r2SCAN run on PdNiO₂ (R-3m), V_O×, O-rich regime finished: formation enthalpy = 2.6 eV
r2SCAN run on In₂Hf₆N (Fm-3m), V_N×, N-rich regime finished: formation enthalpy = 3.4 eV
r2SCAN+rVV10 run on Zn₅TeSe₄ (I-4m2), V_Se×, Se-rich regime finished: formation enthalpy = 3.9 eV
r2SCAN run on B27 TiSi, V_Ti×, Ti-rich regime finished: formation enthalpy = 3.4 eV
r2SCAN+U run on Gd2MoO6 (C2/c), neutral O vacancy, O-rich finished: formation enthalpy = 3.8 eV
r2SCAN run on PbPt₂Ca₂ (C2/c), V_Pt×, Pt-rich regime finished: formation enthalpy = 1.9 eV
r2SCAN run on InLaTeO₆ (P-31c), V_O×, O-rich regime finished: formation enthalpy = 3.2 eV
r2SCAN+rVV10 run on Cd₄HgTe₅ (I-4), V_Te×, Te-rich regime finished: formation enthalpy = 2.1 eV
r2SCAN run on CsBiO2 (C2/c), neutral O vacancy, O-rich finished: formation enthalpy = 3.3 eV
r2SCAN+rVV10 run on In₂Hg₃Se₆ (R3), V_Se×, Se-rich regime finished: formation enthalpy = 0.7 eV
r2SCAN run on PdK₂Se₂ (Immm), V_Se×, Se-rich regime finished: formation enthalpy = 2.7 eV
r2SCAN+rVV10 run on chalcopyrite AgAlS2 (I-42d), neutral Ag vacancy, Ag-rich finished: formation enthalpy = 1.3 eV
r2SCAN run on CrAl₇Bi₄O₁₈ (P2), V_O×, O-rich regime finished: formation enthalpy = 4.7 eV
r2SCAN+rVV10 run on AlZnSbTe (R3m), V_Te×, Te-rich regime finished: formation enthalpy = 3.6 eV
r2SCAN run on Ti₇GaN₈ (Fm-3m), V_N×, N-rich regime finished: formation enthalpy = 2.7 eV
r2SCAN run on full-Heusler AlFeCo₂, V_Co×, Co-rich regime finished: formation enthalpy = 2.0 eV
r2SCAN run on AlPtY (Pnma), V_Y×, Y-rich regime finished: formation enthalpy = 3.1 eV
r2SCAN run on chalcopyrite GaAgS₂ (I-42d), V_Ag×, Ag-rich regime finished: formation enthalpy = 1.0 eV
r2SCAN run on double perovskite UCaSr₂O₆, V_O×, O-rich regime finished: formation enthalpy = 5.2 eV
HSE06 run on warwickite-type MgGaO₄B, V_O×, O-rich regime finished: formation enthalpy = 5.5 eV
r2SCAN run on PtAsS (Pca2₁), V_S×, S-rich regime finished: formation enthalpy = 1.2 eV
r2SCAN+rVV10 run on SnZnTl₂Te₄ (I-42m), V_Te×, Te-rich regime finished: formation enthalpy = 1.2 eV
r2SCAN run on In₂AuNa (Cmcm), V_Na×, Na-rich regime finished: formation enthalpy = 1.3 eV
r2SCAN run on GaCu₂Te₃ (Cc), V_Cu×, Cu-rich regime finished: formation enthalpy = 0.9 eV
r2SCAN run on AgCuGa2Se4 (I-4), neutral Cu vacancy, Cu-rich finished: formation enthalpy = 0.3 eV
r2SCAN run on TaLaON₂ (Fmmm), V_N×, N-rich regime finished: formation enthalpy = 2.2 eV
HSE06 run on Zn₄CdSe₅ (I-4m2), V_Se×, Se-rich regime finished: formation enthalpy = 3.0 eV
r2SCAN run on BeNa₂SiO₄ (P2₁/c), V_O×, O-rich regime finished: formation enthalpy = 6.2 eV
r2SCAN run on KZnAs (P4/nmm), neutral Zn vacancy, Zn-rich finished: formation enthalpy = 1.4 eV
r2SCAN+U run on NiMgO₂ (P4/mmm), V_Ni×, Ni-rich regime finished: formation enthalpy = 3.7 eV
LDA run on Hf₂Si (I4/mcm), V_Hf×, Hf-rich regime finished: formation enthalpy = 4.6 eV
r2SCAN run on Ir₆MoTi (Fm-3m), V_Ti×, Ti-rich regime finished: formation enthalpy = 4.9 eV